- magnesiocoulsonite (MgV2O4): DFT (r2SCAN) (remark: not the ground state) magnetic moment 0.57 μB per atom
- VCu8 (I4/mmm, no. 139): rSCAN magnetic moment 0.31 μB per atom
- MnMo (P4/nmm), on the lattice of MnCr: DFT-PBEsol magnetic moment 0.37 μB per atom
- Rh2Co (Cm, no. 8), 120° spiral magnetic order: DFT-PBEsol magnetic moment 0.00 μB per atom
- FeWO4 (P-1): BLYP magnetic moment 0.67 μB per atom
- Ba3ScMn2O9 (P-3m1): hybrid DFT (HSE06) magnetic moment 0.07 μB per atom
- NbCo4Al3 (I4/mmm): r²SCAN+rVV10 magnetic moment 0.28 μB per atom
- FePt6Ni (P4/mmm, no. 123): DFT-PBEsol magnetic moment 0.18 μB per atom
- Fe3Pb (P63/mmc, no. 194): DFT (r2SCAN) magnetic moment 2.07 μB per atom
- Mn6Bi2P (P-62m, no. 189), AFM stacking of FM (0001) layers: DFT (r2SCAN) magnetic moment 0.28 μB per atom
- Zr4Ir4FeCoNi2Al4 (I-42m, no. 121): DFT-PBEsol magnetic moment 0.10 μB per atom
- Mn5B2 (C2/c): DFT (r2SCAN) (remark: doubtful) magnetic moment 0.14 μB per atom
- Pt3Ir2PdNi6 (Pmm2, no. 25): hybrid DFT (HSE06) (remark: doubtful: the cell isn't fully relaxed) magnetic moment 0.72 μB per atom
- FeNi7B4 (Cmm2, no. 35): HSE12 magnetic moment 0.41 μB per atom
- KNiGaF6 (P312, no. 149), up-up-down spin configuration: DFT (LDA) magnetic moment 0.07 μB per atom
- BaNi4InO7 (F-43m, no. 216), ferromagnetic alignment: optPBE-vdW magnetic moment 0.69 μB per atom
- Ag2MnGeS4 (I-4, no. 82), ferromagnetic alignment: DFT-PBEsol magnetic moment 0.62 μB per atom
- MgMnSe2 (P4/mmm, no. 123), at 2.5 GPa: DFT (r2SCAN) (remark: not the ground state) magnetic moment 1.25 μB per atom
- Hf3Zr2MnGaSb2 (Amm2, no. 38), FM: MS1 magnetic moment 0.38 μB per atom
- Cs2RbCuF6 (Fm-3m, no. 225): vdW-DF-cx magnetic moment 0.20 μB per atom
- Hf2FeCoNi2GaAl (Pmm2, no. 25), fixed Ti2FeCoNi2GaAl cell: DFT-PBEsol magnetic moment 0.01 μB per atom
- Mn3SO8 (P2, no. 3): hybrid DFT (HSE06) (remark: not the ground state) magnetic moment 0.92 μB per atom
- Mn12Si5 (R32, no. 155): EV93 magnetic moment 1.82 μB per atom
- Tl2MnSnTe4 (I-42m, no. 121), +1% biaxial strain parallel to (001): DFT (r2SCAN) magnetic moment 0.00 μB per atom